DFT results

Formula  Space group  Case  Method  Remark  Overall reaction energy per atom removed [eV]
FeF3(01-12) slab at its fivefold-coordinated site  -  reaction Fe* + 3 F* + HBr(g) → Fe vacancy + FeF2Br(g) + HF(g) at a top Fe atom (originally bonded to 5 F), 1.33 nm² surface cell  HSE06-D3(BJ)//r²SCAN+rVV10  r2SCAN+rVV10 missed its lab check on which materials etch  3.93
bulk solid CuCl  F-43m  etch reaction CuCl(s) + CF3COOH(g) → Cu(CF3COO)(g) + HCl(g)  HSE06-D3(BJ)//r²SCAN+rVV10  only r2SCAN+rVV10 has a lab check's verdict  3.21
adatom on Ni(111)  -  reaction Ni* + 4 PF3(g) → Ni(PF3)4(g) at the added Ni atom (originally bonded to 3 Ni), 1.30 nm² surface cell  RPBE//r²SCAN+rVV10  not checked against measurements  -2.39
bulk solid MgO  Fm-3m  etch reaction MgO(s) + 2 HCl(g) + N2H4(g) → MgCl2(N2H4)(g) + H2O(g)  rev-vdW-DF2//r²SCAN+rVV10  only r2SCAN+rVV10 has a lab check's verdict  0.03
bulk solid CrF3  R-3c  etch reaction CrF3(s) + 2 HNMe2(g) → CrF(NMe2)2(g) + 2 HF(g)  rev-vdW-DF2//r²SCAN+rVV10  only r2SCAN+rVV10 has a lab check's verdict  3.45
CdF2(111) slab  -  reaction Cd* + 2 F* + H(Me2amd)(g) → Cd vacancy + CdF(Me2amd)(g) + HF(g) (Me2amd = N,N'-dimethylacetamidinate) at a top Cd atom (originally bonded to 7 F), 1.50 nm² surface cell  HSE06-D3(BJ)//r²SCAN+rVV10  r2SCAN+rVV10 missed its lab check on which materials etch  4.03
LiF(100) slab  -  reaction Li* + F* + NH3(g) → Li vacancy + Li(NH2)(g) + HF(g) at a top Li atom (originally bonded to 5 F), 1.18 nm² surface cell  HSE06-D3(BJ)//r²SCAN+rVV10  r2SCAN+rVV10 missed its lab check on which materials etch  5.84
bulk solid SnF4  I4/mmm  etch reaction SnF4(s) + 3 C2H6(g) → SnF(C2H5)3(g) + 3 HF(g)  rev-vdW-DF2//r²SCAN+rVV10  only r2SCAN+rVV10 has a lab check's verdict  3.43
bulk Ga2O3  C2/m  etch reaction 1/2 Ga2O3(s) + 3 HCl(g) + 2 PEt3(g) → GaCl3(PEt3)2(g) + 1.5 H2O(g)  r²SCAN+rVV10  -  -2.40
HfF4(100) slab  -  reaction Hf* + 4 F* + 2 NH3(g) → Hf vacancy + HfF2(NH2)2(g) + 2 HF(g) at a top Hf atom (originally bonded to 6 F), 1.52 nm² surface cell  ωB97M-V//r²SCAN+rVV10  r2SCAN+rVV10 missed its lab check on which materials etch  6.00
LaCl3(10-10) slab  -  reaction La* + 3 Cl* + 2 N2H4(g) → La vacancy + LaCl3(N2H4)2(g) at a top La atom (originally bonded to 8 Cl), 1.96 nm² surface cell  r²SCAN+rVV10  not checked against measurements  2.31
fluorinated bixbyite In2O3(111), with 3.4 F per nm²  -  reaction In* + 3 F* + 2 THF(g) → In vacancy + InF3(THF)2(g) at a top In atom (originally bonded to 3 O and 3 F), 1.78 nm² cell  RPBE//r²SCAN+rVV10  not checked against measurements  2.65